Computed values

PBEsol on HSE06 geometries run on α-quartz SiO₂ [P3₂21, #154], F–F defect pair (Fᵢ–Fᵢ), charge -1, spin 1/2, about C1 symmetry, nucleus: F with 1 Si at 1.70 Å, part of the defect, 2.46 Å from the atom with the most spin (remark: this charge is never the stable one; HSE06, which gave the structure, may spread the hole too far) finished: local spin population from Voronoi analysis = 0.011 electrons
DD-PBE0 on HSE06 geometries run on monoclinic HfO2 [P21/c], Ti on Hf's site, charge -2, spin 1, about C1 symmetry, nucleus: Hf with 7 O at 2.04 to 2.28 Å, 3.38 Å from the atom with the most spin finished: local spin population from Voronoi analysis = 0.011 electrons
PBEsol on HSE06 geometries run on diamond cubic Si [Fd-3m], Cu on Si's site, charge 0, spin 1/2, about Cs symmetry, nucleus: Si with 4 Si at 2.35 to 2.36 Å, 3.86 Å from the atom with the most spin, mean of 2 alike (remark: not the lowest state that a search found; not HSE06's ground state; a mean over unlike nuclei or directions; may be spin-contaminated; sensitive to the k-mesh) finished: local spin population from Voronoi analysis = 0.026 electrons
DD-PBE0 on HSE06 geometries run on 4H-SiC [P6₃mc, #186], P–vacancy defect pair (P_Si–V_Si), 4H polytype, charge 0, spin 3/2, on the hexagonal site of Si and the quasi-cubic site of Si, about Cs symmetry, nucleus: P with 4 C at 1.75 to 1.84 Å, part of the defect, 4.91 Å from the atom with the most spin finished: local spin population from Voronoi analysis = 0.011 electrons
r2SCAN on HSE06 geometries run on Si2N2O [Cmc21], Ge on Si's site, charge -1, spin 1/2, about C1 symmetry, nucleus: Si with 1 O at 1.64 Å and 3 N at 1.67 to 1.73 Å, 3.01 Å from the atom with the most spin (remark: this charge is never the stable one) finished: local spin population from Voronoi analysis = 0.008 electrons
r2SCAN on HSE06 geometries run on beta-Si₃N₄, C dopant on a Si site, charge +1, spin 1/2, about Cs symmetry, nucleus: Si with 4 N at 1.73 to 1.75 Å, 3.35 Å from the atom with the most spin, mean of 2 alike finished: local spin population from Voronoi analysis = 0.001 electrons